{"formula": "RuO4 on the Si(100)-(2×1):H surface, one H on every dimer atom", "case": "coverage 0.85 per nm², reacted: split into RuO2 (on Si) and 2 × O (on Si), 2 Ru-O bonds opened", "xc": "HSE06-D3//r2SCAN+rVV10", "remark": "not checked against measurements; other products may be lower", "ΔE_ads, reactive, from the gas phase (exothermic < 0) [eV]": -8.24}
{"formula": "AlMe2(OiPr) adsorbed on dried amorphous SiO2, with strained, exposed Si and 1.4 free OH per nm²", "case": "coverage 0.69 per nm², reacted: its Al on 1 O, its O on 1 Si, inserted into a surface bond, and in the surface 1 Si-O bond opened", "xc": "RPBE-D3//r2SCAN+rVV10", "remark": "the same calculation in r2SCAN+rVV10 missed its lab check; one small patch, and a learned potential made the glass; counts from the monomer, though the vapour can be largely dimers; the surface is metastable, as it has a lower form; other products may be lower", "ΔE_ads, reactive, from the gas phase (exothermic < 0) [eV]": -3.19}
{"formula": "HF on the hydroxylated (001) facet of monoclinic-phase HfO2 bearing 7.6 bridging OH nm⁻²", "case": "coverage 0.95 per nm², reacted: split into F (on Hf) and H (on O), 1 F-H bond opened", "xc": "HSE06-D3//r2SCAN+rVV10", "remark": "not checked against measurements; other products may be lower", "ΔE_ads, reactive, from the gas phase (exothermic < 0) [eV]": -1.53}